Simulation summary

MACE-MPA-0+D3(BJ) (machine-learned potential) run on ScY3Ga2N6 (P3m1) finished: arithmetic mean of the Voigt and Reuss shear moduli = 35.54 GPa, Hill Young's modulus E_H = 96.13 GPa, c11 = 154.1 GPa, c12 = 90.90 GPa, c13 = 92.27 GPa, c33 = 123.6 GPa
PBEsol run on TiPd7 (I4/mmm), biaxial ε_∥ = +2.4%, (100) plane (remark: without LO-TO splitting) finished: ω_max(Γ) = 220 cm^-1
LDA run on Ba3CoO6 (C2/m) finished: electronic density of states near the Fermi level (within about 0.2 eV) = 0.621 states/eV per atom, spin polarization near E_F = -97.39 %, maximum local spin moment = 1.443 Bohr magnetons
PBEsol run on WPd2Ag (P4/mmm), +1.5% equibiaxial strain in (001), other strain components zero finished: electronic density of states near the Fermi level (within about 0.2 eV) = 0.456 states/eV per atom, mean Fermi speed = 5.590 10⁵ m/s, strain energy per atom = 9.567 meV/atom, mean biaxial stress (tension positive) = 6.535 GPa